reaction Ru(C2H5)Cp(CO)2* → Ru(CH3CH)Cp(CO)2* + H* on Ru(0001) precovered with 10.1 H per nm², periodic surface cell of 1.59 square nanometres | harmonic transition-state theory on r²SCAN+rVV10//rev-vdW-DF2 (remark: the same calculation in rev-vdW-DF2 missed its lab check on clean surfaces' barriers; the search may have missed a lower arrangement of the layer; may be too fast, as any rise to the separated fragments isn't counted; further bonds break past the saddle) | base-10 logarithm of the forward reaction rate constant in s⁻¹ at 200 °C: 10.0 | base-10 logarithm of the forward reaction rate constant in s⁻¹ at 300 °C: 10.4 | base-10 logarithm of the forward reaction rate constant in s⁻¹ at 400 °C: 10.7 | log10(s_r) at 300 °C, with s_r the reactive sticking coefficient without blocking by the layer: 0.0